DFT results

At the r2SCAN on HSE06 geometries level, the (N_O–V_O) defect complex in disilicon dinitride oxide in Cmc21 (charge +2, spin 1/2, about Cs symmetry, nucleus: N with 3 Si at 1.70 to 1.73 Å, 2.78 Å from the atom with the most spin, mean of 2 alike) (remark: in a test radical the isotropic part was over 25% off the all-electron value) shows a ¹⁴N isotropic hyperfine coupling constant of 2.35 MHz and a nitrogen-14 anisotropic hyperfine parameter (A∥ − a)/2 of 2.51 MHz. At the HSE level, the (P_Si–O_i) defect complex in β-silicon nitride (charge 0, spin 1/2, about Cs symmetry, nucleus: N with 3 Si at 1.74 to 1.75 Å, 2.8 Å from the atom with the most spin, mean of 2 alike) shows a ¹⁴N isotropic hyperfine coupling constant of 5.87 MHz, a nitrogen-14 anisotropic hyperfine parameter (A∥ − a)/2 of 3.69 MHz, a ¹⁴N quadrupole coupling constant e²qQ/h of -1.88 MHz, a η of 0.12, a net spin within the atom's Voronoi cell of 0.063 electrons and a s-orbital spin population in the atom's PAW sphere of 0.003 electrons. According to HSE, a vacancy of N in wurtzite AlN in P63mc (charge -2, spin 1/2, about Cs symmetry, nucleus: N with 4 Al at 1.85 to 2.04 Å, 2.04 Å from the atom with the most spin) has a ¹⁴N isotropic hyperfine coupling constant of 14.7 MHz, a nitrogen-14 anisotropic hyperfine parameter (A∥ − a)/2 of 0.99 MHz, a ¹⁴N quadrupole coupling constant e²qQ/h of 0.33 MHz, a η of 0.38, a net spin within the atom's Voronoi cell of 0.040 electrons and a s-orbital spin population in the atom's PAW sphere of 0.005 electrons. According to PBEsol on HSE06 geometries, the point defect F_N in α-gallium(III) nitride (charge +1, spin 1/2, about Cs symmetry, nucleus: N with 4 Ga at 1.90 to 1.98 Å, 3.29 Å from the atom with the most spin) (remark: this charge is never the stable one) has a ¹⁴N isotropic hyperfine coupling constant of 6.38 MHz, a nitrogen-14 anisotropic hyperfine parameter (A∥ − a)/2 of 0.59 MHz, a ¹⁴N quadrupole coupling constant e²qQ/h of 0.43 MHz and a net spin within the atom's Voronoi cell of 0.016 electrons.